Simulation summary

At the a collision-limit estimate on ωB97M(2)//PBE0-D3(BJ) level, the gas-phase reaction GeH3Cl → GeH3 + Cl (remark: not checked against measurements) shows an upper-limit estimate of log10(k∞ / s⁻¹) at T = 200 °C of -27.7, an upper-limit estimate of log10(k∞ / s⁻¹) at T = 300 °C of -19.9 and an upper-limit estimate of log10(k∞ / s⁻¹) at T = 400 °C of -14.5.
At the optB88-vdW//rev-vdW-DF2 level, the reaction CHNH* → CNH* + H* on Mo/Si-terminated tetragonal MoSi2(110) (remark: not checked against measurements) shows a surface reaction energy ΔE, each adsorbate in its own cell of 0.91 eV.
At the LAK on r²SCAN geometries level, an O atom (bonded to 3 In and 1 Ga; 3.19 Å from the defect) at an O vacancy (charge 0; the missing O was bonded to 3 In; nearest metals In at 1.6 Å, In at 2.0 Å, In at 2.2 Å, Ga at 3.0 Å and Zn at 3.2 Å) in a-InGaZnO (In:Ga:Zn = 4:2:3) (remark: such values missed their lab check; a learned potential made the glass) shows a ¹⁷O quadrupolar coupling constant C_Q of 3.05 MHz.
At the r²SCAN level, nitrogen-site phosphorus in orthorhombic tritantalum pentanitride (Wyckoff position 8f, coordinated by 4 Ta at 2.12 Å on average) shows a Q_Bader(P), q = +6 of 2.30 e, a Q_Bader(P), q = +4 of 1.15 e and a Q_Bader(P), q = 0 of -1.17 e.
According to r²SCAN, In3Pt2 [P-3m1, No. 164] (r2SCAN-optimized geometry) has a resistivity–mean free path product for transport along a, constant-λ approximation of 15.7 ×10⁻¹⁶ Ω m², a (ρ₀λ)_c, constant mean free path of 28.6 ×10⁻¹⁶ Ω m² and a constant-mean-free-path ρλ (harmonic mean over the three principal axes) of 18.5 ×10⁻¹⁶ Ω m².
At the HSE06 on r²SCAN geometries level, an O atom (neighbours Ga at 1.78 Å (which has 3 O), Ga at 1.91 Å (4 O), Ga at 2.11 Å (5 O); 2.77 Å from the defect) at an O vacancy holding two H (charge +1; as H2; the missing O was bonded to 1 In and 2 Ga; nearest metals Ga at 1.9 Å, Ga at 2.2 Å, In at 2.4 Å, Ga at 3.3 Å and Ga at 3.6 Å) in amorphous InGaO_x (In/Ga = 1/5) (remark: not checked against measurements; a learned potential made the glass; this form is never the stable one in HSE06) shows a ¹⁷O Fermi contact term of -15.6 MHz, a smallest-magnitude ¹⁷O A-tensor principal component of -9.7 MHz, an oxygen-17 principal hyperfine parameter A of intermediate magnitude of -9.9 MHz and a largest-magnitude principal value of the ¹⁷O hyperfine tensor of -27.2 MHz.
At the r²SCAN-D4//ωB97X-D3(BJ) level, the gas-phase dissociative electron attachment e⁻ + SiF2(OEt) → SiF2 + OEt⁻ (remark: not checked against measurements) shows an Eth (thermochemical, 0 K) of 1.47 eV.
At the ωB97M-V//ωB97X-D3(BJ) level, the gas-phase dissociative ionization e⁻ + ZnEt(OSiH3) → Zn(OSiH3) + C2H5⁺ + 2 e⁻ (remark: not checked against measurements) shows an Eth (thermochemical, 0 K) of 11.02 eV.
At the HSE level, palladium interstitial migration in AlN (aluminium nitride) (path: the lowest for long-range travel within one plane, charge 0) (remark: not checked against measurements) shows a minimum eigenvalue of ΔPij = Pij(saddle) − ⟨Pij(ground state)⟩, averaged over orientations, P being the elastic dipole tensor (positive for expansion) of 0.6 eV, a second-largest eigenvalue of the migration dipole tensor P_sad − ⟨Pgs⟩, ground state averaged over its orientations, positive sign for dilation of 3.4 eV and a largest principal value of the saddle-point elastic dipole tensor relative to the orientationally averaged ground-state dipole tensor (positive for lattice expansion) of 7.8 eV.
According to scalar-relativistic ωB97M-V, an isolated pair of neutral Si and Y atoms (lowest electronic state found, classical scattering by the repulsive part of the potential, by centre-of-mass energy) (remark: not checked against measurements) has a transport cross-section σtr at E = 100 eV of 3.94 Å², a transport cross-section σtr at E = 300 eV of 2.27 Å², a transport cross-section σtr at E = 1000 eV of 1.08 Å² and a transport cross-section σtr at E = 3000 eV of 0.506 Å².
At the r²SCAN+rVV10 level, a freestanding HfO2 membrane with (011) faces and 6 cation layers, derived from the monoclinic P21/c polymorph (unpassivated) (remark: not checked against measurements) shows a mean cation–anion bond length in cation layer 1 (numbered from the surface, average of the two faces) of 2.061 Å, a mean cation–anion bond length in cation layer 2 (numbered from the surface, average of the two faces) of 2.120 Å and a mean cation–anion bond length in cation layer 3 (numbered from the surface, average of the two faces) of 2.124 Å.
According to rev-vdW-DF2//r²SCAN+rVV10, CoCp(CO)2 adsorbed on fluorinated α-Al2O3(0001), with 15.3 bridging F per nm² (associative (non-dissociative) adsorption at 0.73 nm⁻²) (remark: not checked against measurements) has an adsorption energy (negative if bound) of -0.39 eV.